Compound; Space group; System; Theory; Remark; Result
Ge2TeSe; Pmc21, No. 26; two-dimensional structure, 2-layer; rev-vdW-DF2; doubtful: the cells may differ in a second way, such as a distortion that only some of them made, so their differences needn't come from the stated change; "average nearest-neighbor distance 2.653 angstrom; vertical distance between the top and bottom atoms 8.853 angstrom; average layer-to-layer distance 5.973 angstrom"
Sn2SSe; P21/m, No. 11; two-dimensional structure, 1L; rev-vdW-DF2; -; ionization energy 4.56 eV